Crystal & Symmetry & System & Functional & non-dissociative H2 adsorption energy with the r2SCAN functional [eV] \\
\hline
GdCu2O4 & C2/c & (111) surface & r2SCAN & -0.72 \\
B6Co21Mn2(111) slab & Fm-3m & - & r2SCAN & -0.07 \\
AgIn3P2Te2(114) slab & P-4m2 & - & r2SCAN & -0.06 \\
Hf2N2Ni(001) slab & I4/mmm & - & r2SCAN & -0.09 \\
CuH2Pd2(001) slab & I4/mmm & - & r2SCAN & -0.08 \\
Ce3PI3 & I4132 & (110) surface & r2SCAN & -0.18 \\
Zn2VO4 & Imma & (110) surface & r2SCAN & -0.13 \\
Pb5TeO8 & P21/c & (100) surface & r2SCAN & -0.08 \\
NaSr2Ga7 & C222 & (011) surface & r2SCAN & -0.09 \\
YNiGe & Pnma & (101) surface & r2SCAN & -0.18 \\
CuNbO3(110) slab & C2/m & - & r2SCAN & -0.07 \\
CTi3Zn3(110) slab & Fd-3m & - & r2SCAN & -0.32 \\